Within r²SCAN, Pd6Cu5Se in Immm is found to have a mean interband ε″ (800–2500 nm) of 50.
Within r²SCAN, hexagonal SrMn3Ge2 in #194 is found to have a mean interband ε″ (800–2500 nm) of 17.
Within r²SCAN, TaNbPtAu in P4mm is found to have a mean interband ε″ (800–2500 nm) of 32.
tetragonal BaMg2RhGa in #123 was studied in r²SCAN, where its mean interband ε″ (800–2500 nm) equals 9.5.
ScZr3In4 in P4/mmm was studied in r²SCAN, where its mean interband ε″ (800–2500 nm) equals 21.
orthorhombic TiAuSi2 in #63 was studied in r²SCAN, where its mean interband ε″ (800–2500 nm) equals 28.
Within r²SCAN, orthorhombic Ni4Pt3 in #71 is found to have a mean interband ε″ (800–2500 nm) of 48.
Within r²SCAN, hexagonal Hf3RuAl3Ge2 in #189 is found to have a mean interband ε″ (800–2500 nm) of 28.